Within PBEsol on r2SCAN+rVV10 geometries, a perovskite cell of 8 CaTiO₃ units with co-substitution of 1 Ti by Sc and 1 O by F (most favorable arrangement found, cell and ions relaxed, space group P1, referred to pseudo-cubic axes a ≤ b ≤ c) (remark: not checked against measurements) is found to have a mean Born dynamical charge of fluorine in the a direction of -1.30 e, an average Z*bb(F) of -1.35 e and a ⟨Z*cc⟩ of F of -2.30 e. Within PBEsol on r2SCAN+rVV10 geometries, a perovskite cell of 4 SrTiO₃ units with co-substitution of 1 Ti by In and 1 O by F (most favorable arrangement found, cell and ions relaxed, space group P1, referred to pseudo-cubic axes a ≤ b ≤ c) (remark: not checked against measurements) is found to have a mean Born dynamical charge of fluorine in the a direction of -1.21 e, an average Z*bb(F) of -2.17 e and a ⟨Z*cc⟩ of F of -1.46 e. a perovskite (SrTiO₃)_4 cell with N occupying 1 and F occupying 1 of the O positions (unstressed, most stable arrangement identified, Pm space group, pseudo-cubic notation with a ≤ b ≤ c) was studied in PBEsol on r2SCAN+rVV10 geometries (remark: not checked against measurements; functionals give different space groups), where its mean Born dynamical charge of fluorine in the a direction equals -1.30 e, its average Z*bb(F) equals -1.43 e and its ⟨Z*cc⟩ of F equals -2.48 e. a perovskite cell of 8 SrHfO₃ units with co-substitution of 1 Hf by Y and 1 O by F (most favorable arrangement found, cell and ions relaxed, space group P1, referred to pseudo-cubic axes a ≤ b ≤ c) was studied in PBEsol on r2SCAN+rVV10 geometries (remark: not checked against measurements), where its mean Born dynamical charge of fluorine in the a direction equals -2.30 e, its average Z*bb(F) equals -1.30 e and its ⟨Z*cc⟩ of F equals -1.21 e. Within PBEsol on r2SCAN+rVV10 geometries, a perovskite cell of 8 CaTiO₃ units with co-substitution of 1 Ti by Ga and 1 O by F (most favorable arrangement found, cell and ions relaxed, space group P1, referred to pseudo-cubic axes a ≤ b ≤ c) (remark: not checked against measurements) is found to have a mean Born dynamical charge of fluorine in the a direction of -1.38 e, an average Z*bb(F) of -1.40 e and a ⟨Z*cc⟩ of F of -2.25 e.